First-principles data

| formula | case | theory | remark | minimum bond distance r_min(Ru–Ru) [angstrom] | largest bonded Ru–Ru distance [angstrom] | substrate–adsorbate bond distance d(Ru–C) [angstrom] |
|---|---|---|---|---|---|---|
| pristine Ru(0001) | surface Ru atom (bonded to 9 Ru, and to C of the adsorbate; 0.1 Å above the adsorbate-free surface's top heavy atom) beside reacted EtI (split into C2H5 (on Ru) and I (on Ru)), adsorption density 0.99 nm⁻² | r2SCAN+rVV10 | other products may be lower | 2.59 | 2.77 | 2.17 |